Relaxed structures from a DFT study of S on N's site next to Sc on Al's site in AlN (P63mc)

They can include metastable forms and reference structures, such as a clean host or a free molecule. Learned potentials proposed many of the starting structures, and made any amorphous part.

A periodic cell (Al149N149SSc, charge +1), relaxed in HSE06:
300
Lattice="15.5237 0 0 -7.7618 13.4439 0 0 0 14.9044" pbc="T T T"
N 4.656 4.263 1.8
N 2.915 7.279 1.8
N 6.397 7.279 1.8
N 3.085 1.749 1.89
N 6.227 1.749 1.89
N -0.004 1.792 1.895
N 9.316 1.792 1.895
N 12.418 1.792 1.892
N -1.555 4.479 1.895
N 1.558 4.485 1.897
N 7.755 4.485 1.897
N 10.868 4.479 1.895
Sc 4.656 6.274 1.918
N -3.106 7.173 1.889
N -0.048 7.175 1.89
N 9.36 7.175 1.89
N -4.652 9.862 1.893
N -1.56 9.862 1.893
N 1.524 9.896 1.89
N 4.656 9.852 1.897
N 7.789 9.896 1.89
N -6.208 12.546 1.889
N -3.106 12.54 1.893
N -0.004 12.546 1.889
N 3.105 12.55 1.895
N 6.208 12.55 1.895
Al 1.538 0.88 2.479
Al 4.656 0.883 2.474
Al 7.775 0.88 2.479
Al 10.87 0.898 2.48
Al 13.966 0.898 2.48
Al 3.086 3.528 2.472
Al 6.226 3.528 2.472
Al -0.005 3.582 2.48
Al 9.317 3.582 2.48
Al 12.418 3.58 2.48
Al -1.574 6.27 2.48
Al 1.493 6.287 2.472
Al 7.819 6.287 2.472
Al 10.887 6.27 2.479
Al -3.106 8.963 2.478
Al -0.013 8.969 2.474
Al 3.063 9.006 2.472
Al 6.249 9.006 2.472
Al 9.325 8.969 2.474
Al -4.658 11.651 2.477
Al -1.553 11.651 2.478
Al 1.544 11.671 2.48
Al 4.656 11.656 2.48
Al 7.768 11.671 2.479
S 4.656 6.274 4.337
N 1.534 0.881 4.378
N 4.656 0.889 4.382
N 7.778 0.881 4.378
N 10.87 0.898 4.378
N 13.966 0.898 4.378
N 3.076 3.529 4.381
N 6.237 3.529 4.381
N -0.003 3.584 4.38
N 9.315 3.584 4.38
N 12.418 3.58 4.378
N -1.575 6.266 4.378
N 1.489 6.277 4.381
N 7.824 6.277 4.381
N 10.887 6.266 4.378
N -3.106 8.961 4.378
N -0.007 8.966 4.382
N 3.069 9.015 4.381
N 6.243 9.015 4.381
N 9.319 8.966 4.382
N -4.659 11.652 4.378
N -1.552 11.652 4.378
N 1.547 11.673 4.378
N 4.656 11.653 4.38
N 7.765 11.673 4.378
Al 3.078 1.74 4.971
Al 6.234 1.74 4.971
Al -0.008 1.79 4.965
Al 9.32 1.79 4.965
Al 12.418 1.792 4.966
Al -1.559 4.476 4.965
Al 1.542 4.476 4.974
Al 7.77 4.476 4.974
Al 10.871 4.476 4.965
Al -3.106 7.172 4.97
Al -0.059 7.174 4.971
Al 9.371 7.174 4.971
Al -4.65 9.863 4.965
Al -1.561 9.863 4.965
Al 1.519 9.907 4.971
Al 4.656 9.869 4.974
Al 7.793 9.907 4.971
Al -6.209 12.546 4.97
Al -3.106 12.538 4.965
Al -0.003 12.546 4.97
Al 3.105 12.555 4.965
Al 6.207 12.555 4.965
Al 4.656 4.191 5.066
Al 2.853 7.315 5.066
Al 6.459 7.315 5.066
N -0.001 1.791 6.862
N 3.101 1.786 6.869
N 6.211 1.786 6.869
N 9.314 1.791 6.862
N 12.418 1.792 6.863
N 4.656 4.447 6.908
N -1.554 4.481 6.862
N 1.555 4.483 6.874
N 7.758 4.483 6.874
N 10.867 4.481 6.862
N -3.106 7.172 6.865
N -0.007 7.171 6.869
N 3.075 7.187 6.908
N 6.238 7.187 6.908
N 9.32 7.171 6.869
N -4.656 9.86 6.862
N -1.555 9.86 6.862
N 1.548 9.864 6.869
N 4.656 9.855 6.874
N 7.765 9.864 6.869
N -6.209 12.546 6.865
N -3.106 12.545 6.862
N -0.003 12.546 6.865
N 3.103 12.548 6.862
N 6.209 12.548 6.862
Al -0.008 3.581 7.45
Al 9.32 3.581 7.45
Al 4.656 6.274 7.447
Al 4.656 11.659 7.45
Al 1.545 0.891 7.455
Al 4.656 0.888 7.454
Al 7.767 0.891 7.455
Al 10.867 0.897 7.45
Al 13.969 0.897 7.45
Al 3.086 3.568 7.487
Al 6.226 3.568 7.487
Al 12.418 3.583 7.45
Al -1.561 6.271 7.455
Al 1.528 6.267 7.487
Al 7.784 6.267 7.487
Al 10.873 6.271 7.455
Al -3.106 8.964 7.452
Al -0.008 8.966 7.454
Al 3.098 8.986 7.487
Al 6.214 8.986 7.487
Al 9.32 8.966 7.454
Al -4.657 11.65 7.452
Al -1.555 11.65 7.452
Al 1.55 11.659 7.455
Al 7.762 11.659 7.455
N 1.549 0.895 9.348
N 4.656 0.893 9.347
N 7.763 0.895 9.348
N 10.866 0.897 9.346
N 13.97 0.897 9.346
N -0.005 3.583 9.344
N 9.317 3.583 9.344
N 12.418 3.584 9.346
N -1.555 6.272 9.348
N 4.656 6.274 9.35
N 10.868 6.272 9.348
N -3.106 8.963 9.347
N -0.004 8.964 9.347
N 9.316 8.964 9.347
N -4.658 11.651 9.347
N -1.554 11.651 9.347
N 1.552 11.654 9.348
N 4.656 11.655 9.344
N 7.76 11.654 9.348
N 3.102 3.582 9.374
N 6.21 3.582 9.374
N 1.548 6.273 9.374
N 7.764 6.273 9.374
N 3.103 8.965 9.374
N 6.21 8.965 9.374
Al -0.004 1.791 9.934
Al 3.103 1.78 9.938
Al 6.209 1.78 9.938
Al 9.316 1.791 9.934
Al 12.418 1.792 9.933
Al -1.556 4.479 9.934
Al 1.54 4.474 9.941
Al 7.773 4.474 9.941
Al 10.868 4.479 9.934
Al -3.106 7.171 9.934
Al -0.012 7.175 9.938
Al 9.324 7.175 9.938
Al -4.655 9.86 9.935
Al -1.556 9.86 9.935
Al 1.541 9.866 9.938
Al 4.656 9.872 9.941
Al 7.771 9.866 9.938
Al -6.209 12.547 9.934
Al -3.106 12.544 9.935
Al -0.002 12.547 9.934
Al 3.104 12.551 9.934
Al 6.208 12.551 9.934
Al 4.656 4.484 9.952
Al 3.106 7.168 9.952
Al 6.206 7.168 9.952
N -0.003 1.791 11.83
N 3.104 1.781 11.827
N 6.209 1.781 11.827
N 9.315 1.791 11.83
N 12.418 1.792 11.83
N -1.555 4.48 11.83
N 1.541 4.475 11.827
N 7.772 4.475 11.827
N 10.867 4.48 11.83
N -3.106 7.172 11.828
N -0.011 7.175 11.827
N 9.323 7.175 11.827
N -4.656 9.86 11.831
N -1.555 9.86 11.831
N 1.542 9.864 11.827
N 4.656 9.871 11.827
N 7.77 9.864 11.827
N -6.209 12.546 11.828
N -3.106 12.545 11.831
N -0.003 12.546 11.828
N 3.104 12.549 11.83
N 6.209 12.549 11.83
N 4.656 4.488 11.866
N 3.11 7.166 11.866
N 6.202 7.166 11.866
Al 1.547 0.891 12.415
Al 4.656 0.89 12.417
Al 7.765 0.891 12.415
Al 10.867 0.897 12.417
Al 13.969 0.897 12.417
Al -0.01 3.58 12.42
Al 3.085 3.57 12.397
Al 6.227 3.57 12.397
Al 9.322 3.58 12.42
Al 12.418 3.583 12.417
Al -1.56 6.272 12.415
Al 1.529 6.265 12.397
Al 7.783 6.265 12.397
Al 10.872 6.272 12.415
Al -3.106 8.963 12.416
Al -0.006 8.966 12.417
Al 3.1 8.986 12.397
Al 6.212 8.986 12.397
Al 9.319 8.966 12.417
Al -4.658 11.651 12.416
Al -1.554 11.651 12.416
Al 1.55 11.657 12.415
Al 4.656 11.661 12.42
Al 7.763 11.657 12.415
Al 4.656 6.274 12.465
N 1.542 0.89 14.309
N 4.656 0.894 14.315
N 7.77 0.89 14.309
N 10.868 0.897 14.314
N 13.968 0.897 14.314
N -0.008 3.581 14.317
N 3.072 3.557 14.283
N 6.241 3.557 14.283
N 9.32 3.581 14.317
N 12.418 3.582 14.314
N -1.563 6.269 14.309
N 1.511 6.26 14.283
N 7.801 6.26 14.283
N 10.876 6.269 14.309
N -3.106 8.962 14.313
N -0.003 8.964 14.315
N 3.095 9.004 14.283
N 6.217 9.004 14.283
N 9.315 8.964 14.315
N -4.658 11.651 14.313
N -1.553 11.651 14.313
N 1.55 11.662 14.309
N 4.656 11.66 14.317
N 7.762 11.662 14.309
N 4.656 6.274 14.453
Al 4.656 4.355 14.823
Al 2.995 7.233 14.823
Al 6.318 7.233 14.823
Al -0.005 1.789 14.9
Al 3.092 1.769 14.898
Al 6.221 1.769 14.898
Al 9.317 1.789 14.9
Al 12.418 1.792 14.899
Al -1.558 4.479 14.9
Al 1.541 4.475 14.893
Al 7.771 4.475 14.893
Al 10.871 4.479 14.9
Al -3.106 7.171 14.898
Al -0.028 7.171 14.898
Al 9.34 7.171 14.898
Al -4.654 9.861 14.901
Al -1.557 9.861 14.901
Al 1.537 9.881 14.898
Al 4.656 9.871 14.893
Al 7.775 9.881 14.898
Al -6.21 12.547 14.898
Al -3.106 12.543 14.901
Al -0.002 12.547 14.898
Al 3.103 12.553 14.9
Al 6.21 12.553 14.9

A periodic cell (Al149N149SSc, net moment 1 μB), relaxed in HSE06:
300
Lattice="15.5237 0 0 -7.7618 13.4439 0 0 0 14.9044" pbc="T T T"
Al -0.003 1.79 -0.001
Al 3.096 1.785 0.001
Al 6.217 1.785 0.001
Al 9.316 1.79 -0.001
Al -4.656 9.862 0.001
Al -1.555 9.862 0.001
Al 1.545 9.875 0.003
Al 7.768 9.875 0.003
Al -3.106 12.549 0.001
N 4.657 4.246 1.806
N 2.838 7.297 1.763
N 6.475 7.297 1.763
N -0.007 1.789 1.898
N 3.08 1.752 1.895
N 6.233 1.751 1.895
N 9.32 1.789 1.898
N 12.418 1.79 1.895
N -1.558 4.476 1.898
N 1.55 4.48 1.899
N 7.762 4.48 1.899
N 10.871 4.476 1.898
Sc 4.656 6.374 1.947
N -3.106 7.173 1.892
N -0.064 7.172 1.893
N 9.377 7.172 1.893
N -4.652 9.864 1.897
N -1.559 9.864 1.897
N 1.528 9.9 1.898
N 4.656 9.851 1.888
N 7.784 9.9 1.898
N -6.209 12.547 1.893
N -3.106 12.544 1.898
N -0.002 12.547 1.893
N 3.106 12.55 1.898
N 6.206 12.55 1.898
Al 1.539 0.883 2.481
Al 4.656 0.895 2.475
Al 7.773 0.883 2.481
Al 10.871 0.896 2.482
Al 13.966 0.896 2.482
Al 3.104 3.545 2.475
Al 6.208 3.545 2.475
Al -0.003 3.582 2.481
Al 9.315 3.582 2.481
Al 12.418 3.577 2.482
Al -1.578 6.268 2.483
Al 1.487 6.286 2.47
Al 7.825 6.286 2.47
Al 10.891 6.268 2.483
Al -3.106 8.963 2.478
Al -0.006 8.966 2.473
Al 3.075 8.978 2.479
Al 6.237 8.977 2.479
Al 9.318 8.966 2.473
Al 4.656 11.645 2.478
Al -4.658 11.654 2.479
Al -1.553 11.654 2.479
Al 1.546 11.668 2.482
Al 7.766 11.668 2.482
S 4.656 6.275 4.334
N 1.534 0.882 4.381
N 4.656 0.89 4.384
N 7.778 0.882 4.381
N 10.87 0.897 4.381
N 13.966 0.897 4.381
N 3.073 3.529 4.39
N 6.24 3.529 4.39
N -0.005 3.582 4.383
N 9.318 3.582 4.383
N 12.418 3.578 4.381
N -1.577 6.265 4.382
N 1.485 6.278 4.386
N 7.828 6.278 4.386
N 10.889 6.265 4.382
N -3.106 8.961 4.38
N -0.01 8.966 4.384
N 3.063 9.019 4.391
N 6.249 9.019 4.391
N 9.322 8.966 4.384
N -4.658 11.653 4.381
N -1.553 11.653 4.381
N 1.546 11.675 4.382
N 4.656 11.65 4.381
N 7.767 11.675 4.382
Al 3.08 1.746 4.97
Al 6.233 1.746 4.97
Al -0.007 1.79 4.966
Al 9.32 1.79 4.966
Al 12.418 1.791 4.967
Al -1.559 4.476 4.966
Al 1.544 4.478 4.973
Al 7.769 4.478 4.973
Al 10.871 4.476 4.966
Al -3.106 7.172 4.972
Al -0.056 7.174 4.971
Al 9.369 7.174 4.971
Al -4.65 9.864 4.965
Al -1.561 9.864 4.965
Al 1.519 9.905 4.971
Al 4.656 9.86 4.971
Al 7.794 9.905 4.971
Al -6.208 12.548 4.971
Al -3.106 12.542 4.965
Al -0.003 12.548 4.971
Al 3.106 12.551 4.965
Al 6.206 12.551 4.965
Al 4.656 4.211 5.062
Al 2.869 7.309 5.059
Al 6.443 7.309 5.059
N -0.002 1.79 6.864
N 3.1 1.783 6.871
N 6.212 1.783 6.871
N 9.315 1.79 6.864
N 12.418 1.792 6.865
N 4.656 4.44 6.916
N -1.555 4.481 6.864
N 1.552 4.482 6.876
N 7.761 4.482 6.876
N 10.868 4.481 6.864
N -3.106 7.173 6.868
N -0.011 7.172 6.87
N 3.069 7.187 6.911
N 6.244 7.187 6.911
N 9.324 7.172 6.87
N -4.654 9.861 6.863
N -1.557 9.861 6.863
N 1.544 9.867 6.871
N 4.656 9.856 6.875
N 7.769 9.867 6.871
N -6.208 12.547 6.868
N -3.106 12.545 6.864
N -0.003 12.547 6.868
N 3.103 12.548 6.863
N 6.209 12.548 6.863
Al -0.007 3.581 7.45
Al 9.32 3.581 7.45
Al 4.656 6.273 7.432
Al 4.656 11.657 7.449
Al 1.546 0.891 7.456
Al 4.656 0.89 7.455
Al 7.767 0.891 7.456
Al 10.867 0.896 7.451
Al 13.969 0.896 7.451
Al 3.086 3.567 7.484
Al 6.226 3.567 7.484
Al 12.418 3.582 7.452
Al -1.561 6.271 7.455
Al 1.527 6.267 7.483
Al 7.786 6.267 7.483
Al 10.874 6.271 7.455
Al -3.106 8.965 7.453
Al -0.009 8.967 7.453
Al 3.097 8.985 7.481
Al 6.216 8.985 7.481
Al 9.321 8.967 7.453
Al -4.656 11.651 7.453
Al -1.555 11.651 7.453
Al 1.55 11.659 7.455
Al 7.763 11.659 7.455
N 1.549 0.895 9.35
N 4.656 0.894 9.348
N 7.764 0.896 9.35
N 10.867 0.896 9.347
N 13.97 0.896 9.347
N -0.007 3.582 9.344
N 9.319 3.581 9.344
N 12.418 3.583 9.348
N -1.557 6.271 9.348
N 4.656 6.275 9.337
N 10.869 6.271 9.348
N -3.106 8.964 9.349
N -0.006 8.965 9.346
N 9.318 8.965 9.346
N -4.657 11.652 9.349
N -1.554 11.652 9.349
N 1.551 11.656 9.348
N 4.656 11.657 9.343
N 7.761 11.656 9.348
N 3.099 3.581 9.369
N 6.213 3.581 9.369
N 1.545 6.272 9.369
N 7.768 6.272 9.369
N 3.101 8.968 9.367
N 6.211 8.968 9.367
Al -0.004 1.791 9.936
Al 3.103 1.783 9.94
Al 6.21 1.783 9.94
Al 9.316 1.791 9.936
Al 12.418 1.792 9.936
Al -1.556 4.479 9.936
Al 1.541 4.474 9.938
Al 4.656 4.485 9.941
Al 7.772 4.474 9.938
Al 10.868 4.479 9.936
Al -3.106 7.171 9.936
Al -0.012 7.176 9.936
Al 3.107 7.168 9.942
Al 6.206 7.168 9.942
Al 9.325 7.176 9.936
Al -4.655 9.861 9.938
Al -1.556 9.861 9.938
Al 1.542 9.866 9.935
Al 4.656 9.871 9.935
Al 7.771 9.865 9.935
Al -6.209 12.548 9.937
Al -3.106 12.547 9.939
Al -0.002 12.548 9.937
Al 3.104 12.55 9.935
Al 6.208 12.55 9.935
N -0.003 1.791 11.831
N 3.104 1.784 11.829
N 6.208 1.784 11.829
N 9.315 1.791 11.831
N 12.418 1.792 11.832
N -1.555 4.48 11.831
N 1.541 4.473 11.821
N 4.656 4.489 11.846
N 7.772 4.473 11.82
N 10.868 4.48 11.831
N -3.106 7.173 11.829
N -0.013 7.178 11.823
N 3.107 7.167 11.848
N 6.206 7.167 11.848
N 9.326 7.178 11.823
N -4.656 9.862 11.833
N -1.555 9.862 11.833
N 1.54 9.866 11.822
N 4.656 9.872 11.817
N 7.773 9.866 11.822
N -6.208 12.548 11.831
N -3.106 12.548 11.834
N -0.003 12.548 11.831
N 3.103 12.549 11.83
N 6.209 12.549 11.83
Al 1.55 0.895 12.42
Al 4.656 0.895 12.423
Al 7.763 0.895 12.42
Al 10.866 0.896 12.42
Al 13.97 0.896 12.42
Al -0.006 3.582 12.423
Al 3.092 3.578 12.402
Al 6.221 3.578 12.402
Al 9.319 3.582 12.423
Al 12.418 3.584 12.42
Al -1.558 6.273 12.417
Al 1.53 6.265 12.39
Al 7.782 6.265 12.39
Al 10.87 6.273 12.417
Al -3.106 8.964 12.42
Al -0.004 8.965 12.421
Al 3.101 8.983 12.391
Al 6.212 8.983 12.391
Al 9.317 8.965 12.421
Al -4.657 11.653 12.421
Al -1.554 11.653 12.421
Al 1.55 11.655 12.418
Al 4.656 11.658 12.421
Al 7.763 11.655 12.418
Al 4.656 6.274 12.461
N 1.545 0.893 14.312
N 4.656 0.898 14.319
N 7.767 0.893 14.312
N 10.867 0.896 14.316
N 13.969 0.896 14.316
N -0.008 3.581 14.318
N 3.076 3.568 14.283
N 6.236 3.568 14.283
N 9.321 3.581 14.318
N 12.418 3.582 14.316
N -1.564 6.27 14.31
N 1.505 6.258 14.266
N 7.807 6.258 14.266
N 10.877 6.27 14.31
N -3.106 8.964 14.317
N -0.002 8.964 14.318
N 3.094 9.007 14.269
N 6.219 9.007 14.269
N 9.315 8.964 14.318
N -4.657 11.653 14.317
N -1.554 11.653 14.317
N 1.549 11.661 14.312
N 4.656 11.658 14.315
N 7.764 11.661 14.312
N 4.656 6.281 14.404
Al 3.002 7.228 14.819
Al 6.31 7.228 14.819
Al 12.418 1.791 14.902
Al 4.656 4.393 14.865
Al -1.557 4.48 14.903
Al 1.547 4.481 14.896
Al 7.766 4.481 14.896
Al 10.869 4.48 14.903
Al -3.106 7.171 14.901
Al -0.02 7.169 14.902
Al 9.333 7.169 14.902
Al 4.656 9.859 14.891
Al -6.21 12.55 14.902
Al -0.001 12.55 14.902
Al 3.104 12.549 14.902
Al 6.209 12.549 14.902

A periodic cell (Al149N149SSc, charge +1), relaxed in DD-r2SCAN (23.6% exact exchange):
300
Lattice="15.468 0 0 -7.734 13.3956 0 0 0 14.8518" pbc="T T T"
Al -0.005 1.783 -0.001
Al 9.283 1.783 -0.001
Al 12.373 1.786 -0.001
Al -1.553 4.464 -0.001
Al 10.831 4.464 -0.001
Al -4.638 9.826 0
Al -1.552 9.826 0
Al -3.095 12.498 0
Al 3.091 12.508 -0.001
Al 6.187 12.508 -0.001
N 4.639 4.245 1.796
N 2.901 7.255 1.796
N 6.377 7.255 1.796
N 3.073 1.743 1.887
N 6.205 1.743 1.887
N -0.004 1.786 1.892
N 9.282 1.786 1.892
N 12.373 1.786 1.889
N -1.55 4.463 1.892
N 1.552 4.469 1.894
N 7.726 4.469 1.894
N 10.828 4.463 1.892
Sc 4.639 6.251 1.916
N -3.095 7.148 1.886
N -0.048 7.15 1.887
N 9.326 7.15 1.887
N -4.635 9.827 1.89
N -1.555 9.827 1.89
N 4.639 9.816 1.894
N 1.518 9.862 1.887
N 7.76 9.862 1.887
N -6.186 12.501 1.886
N -3.095 12.495 1.89
N -0.004 12.501 1.886
N 3.093 12.506 1.892
N 6.185 12.506 1.892
Al 1.532 0.877 2.474
Al 4.639 0.88 2.469
Al 7.746 0.877 2.474
Al 10.83 0.896 2.475
Al 13.916 0.896 2.475
Al 3.074 3.515 2.467
Al 6.204 3.515 2.467
Al -0.006 3.57 2.475
Al 9.284 3.57 2.475
Al 12.373 3.568 2.475
Al -1.569 6.248 2.474
Al 10.847 6.248 2.474
Al 1.487 6.265 2.467
Al 7.791 6.265 2.467
Al -3.095 8.931 2.472
Al -0.013 8.937 2.469
Al 9.291 8.937 2.469
Al 3.051 8.975 2.467
Al 6.227 8.975 2.467
Al -4.642 11.61 2.472
Al -1.548 11.61 2.472
Al 1.538 11.63 2.474
Al 4.639 11.615 2.475
Al 7.74 11.63 2.474
S 4.639 6.251 4.327
N 1.529 0.878 4.366
N 4.639 0.886 4.37
N 7.749 0.878 4.366
N 10.83 0.895 4.366
N 13.916 0.895 4.366
N 3.065 3.516 4.369
N 6.213 3.516 4.369
N -0.003 3.571 4.368
N 9.281 3.571 4.368
N 12.373 3.568 4.366
N -1.569 6.244 4.366
N 10.847 6.244 4.366
N 1.483 6.256 4.369
N 7.795 6.256 4.369
N -3.095 8.929 4.366
N -0.007 8.934 4.37
N 9.285 8.934 4.37
N 3.057 8.983 4.369
N 6.221 8.983 4.369
N -4.643 11.61 4.366
N -1.547 11.61 4.366
N 1.541 11.632 4.366
N 4.639 11.612 4.368
N 7.737 11.632 4.366
Al 3.067 1.734 4.957
Al 6.211 1.734 4.957
Al -0.008 1.784 4.951
Al 9.286 1.784 4.951
Al 12.373 1.786 4.952
Al -1.554 4.461 4.951
Al 1.536 4.46 4.96
Al 7.742 4.46 4.96
Al 10.832 4.461 4.951
Al -3.095 7.146 4.956
Al -0.059 7.149 4.957
Al 9.337 7.149 4.957
Al -4.634 9.828 4.951
Al -1.556 9.828 4.951
Al 4.639 9.834 4.96
Al 1.513 9.872 4.957
Al 7.765 9.872 4.957
Al -6.187 12.502 4.956
Al -3.095 12.494 4.951
Al -0.003 12.502 4.956
Al 3.094 12.51 4.951
Al 6.184 12.51 4.951
Al 4.639 4.177 5.051
Al 2.842 7.289 5.051
Al 6.436 7.289 5.051
N -0.002 1.785 6.842
N 3.09 1.78 6.848
N 6.188 1.78 6.848
N 9.28 1.785 6.842
N 12.373 1.786 6.842
N -1.549 4.466 6.842
N 10.827 4.466 6.842
N -3.095 7.147 6.845
N -0.008 7.145 6.848
N 9.286 7.145 6.848
N -4.64 9.825 6.841
N -1.55 9.825 6.841
N 1.542 9.829 6.848
N 7.736 9.829 6.848
N -6.187 12.502 6.845
N -3.095 12.5 6.841
N -0.003 12.502 6.845
N 3.092 12.504 6.842
N 6.186 12.503 6.842
N 4.639 4.431 6.887
N 1.548 4.467 6.854
N 7.73 4.467 6.854
N 3.063 7.162 6.887
N 6.215 7.162 6.887
N 4.639 9.82 6.854
Al 1.539 0.888 7.432
Al 4.639 0.885 7.431
Al 7.739 0.888 7.432
Al 10.828 0.894 7.427
Al 13.918 0.894 7.427
Al -0.008 3.568 7.427
Al 9.286 3.568 7.427
Al 12.373 3.57 7.427
Al -1.556 6.249 7.432
Al 10.834 6.249 7.432
Al 4.639 6.251 7.425
Al -3.095 8.932 7.429
Al -0.008 8.935 7.431
Al 9.286 8.935 7.431
Al -4.64 11.609 7.429
Al -1.549 11.609 7.429
Al 1.544 11.618 7.432
Al 4.639 11.618 7.427
Al 7.734 11.618 7.432
Al 3.074 3.556 7.464
Al 6.204 3.556 7.464
Al 1.522 6.244 7.464
Al 7.756 6.244 7.464
Al 3.087 8.954 7.464
Al 6.191 8.954 7.464
N 1.543 0.892 9.318
N 4.639 0.89 9.317
N 7.735 0.892 9.318
N 10.827 0.894 9.316
N 13.919 0.894 9.316
N -0.005 3.57 9.315
N 3.09 3.57 9.344
N 6.188 3.57 9.344
N 9.283 3.57 9.315
N 12.373 3.571 9.316
N -1.55 6.25 9.318
N 10.828 6.25 9.318
N 1.542 6.251 9.344
N 4.639 6.251 9.321
N 7.736 6.251 9.344
N -3.095 8.931 9.318
N -0.004 8.932 9.317
N 3.091 8.933 9.344
N 6.187 8.933 9.344
N 9.282 8.932 9.317
N -4.641 11.61 9.317
N -1.548 11.61 9.318
N 1.546 11.612 9.318
N 4.639 11.614 9.315
N 7.732 11.612 9.318
Al -0.004 1.785 9.903
Al 3.091 1.774 9.906
Al 6.187 1.774 9.906
Al 9.282 1.785 9.903
Al 12.373 1.786 9.902
Al -1.551 4.464 9.903
Al 1.534 4.459 9.909
Al 4.639 4.468 9.921
Al 7.744 4.459 9.91
Al 10.829 4.464 9.903
Al -3.095 7.146 9.903
Al -0.012 7.15 9.906
Al 3.095 7.143 9.921
Al 6.184 7.143 9.921
Al 9.29 7.15 9.906
Al -4.639 9.825 9.904
Al -1.551 9.825 9.904
Al 1.536 9.831 9.906
Al 4.639 9.837 9.909
Al 7.743 9.83 9.906
Al -6.187 12.502 9.902
Al -3.095 12.499 9.904
Al -0.002 12.502 9.902
Al 3.092 12.506 9.903
Al 6.186 12.506 9.903
N -0.003 1.785 11.791
N 3.092 1.775 11.789
N 6.186 1.775 11.789
N 9.281 1.785 11.792
N 12.373 1.786 11.792
N -1.55 4.465 11.792
N 1.535 4.459 11.788
N 4.639 4.472 11.828
N 7.743 4.459 11.788
N 10.828 4.465 11.792
N -3.095 7.146 11.79
N -0.011 7.15 11.789
N 3.098 7.141 11.828
N 6.18 7.141 11.828
N 9.289 7.15 11.789
N -4.64 9.825 11.792
N -1.55 9.825 11.792
N 1.536 9.829 11.789
N 4.639 9.836 11.788
N 7.742 9.829 11.789
N -6.187 12.502 11.79
N -3.095 12.5 11.792
N -0.003 12.502 11.79
N 3.092 12.505 11.792
N 6.186 12.505 11.791
Al 1.541 0.889 12.374
Al 4.639 0.887 12.377
Al 7.737 0.889 12.374
Al 10.828 0.894 12.377
Al 13.918 0.894 12.377
Al -0.01 3.567 12.38
Al 3.074 3.557 12.357
Al 6.205 3.557 12.357
Al 9.288 3.567 12.38
Al 12.373 3.571 12.377
Al 1.523 6.243 12.357
Al 7.755 6.243 12.357
Al -1.554 6.25 12.374
Al 4.639 6.252 12.424
Al 10.832 6.25 12.374
Al -3.095 8.931 12.376
Al -0.007 8.934 12.377
Al 9.285 8.934 12.377
Al 3.088 8.954 12.357
Al 6.19 8.954 12.357
Al -4.641 11.609 12.376
Al -1.549 11.61 12.376
Al 1.544 11.616 12.374
Al 4.639 11.62 12.379
Al 7.734 11.616 12.374
N 3.06 3.544 14.236
N 6.218 3.544 14.236
N 1.505 6.238 14.236
N 7.773 6.238 14.236
N 3.084 8.972 14.236
N 6.194 8.972 14.236
N 1.536 0.887 14.262
N 4.639 0.891 14.268
N 7.742 0.887 14.262
N 10.828 0.895 14.267
N 13.918 0.894 14.267
N -0.009 3.568 14.27
N 9.287 3.568 14.27
N 12.373 3.57 14.267
N -1.558 6.247 14.262
N 10.836 6.247 14.262
N -3.095 8.93 14.266
N -0.003 8.932 14.268
N 9.281 8.932 14.268
N -4.642 11.61 14.266
N -1.548 11.61 14.266
N 1.544 11.621 14.262
N 4.639 11.618 14.27
N 7.734 11.621 14.262
N 4.639 6.252 14.406
Al 3.08 1.762 14.849
Al 6.198 1.762 14.849
Al 4.639 4.339 14.774
Al 1.535 4.459 14.844
Al 7.743 4.459 14.844
Al -3.095 7.145 14.849
Al -0.028 7.146 14.849
Al 9.306 7.146 14.849
Al 2.983 7.208 14.774
Al 6.295 7.208 14.774
Al 1.531 9.846 14.849
Al 4.639 9.836 14.844
Al 7.747 9.846 14.849
Al -6.188 12.502 14.849
Al -0.002 12.502 14.849
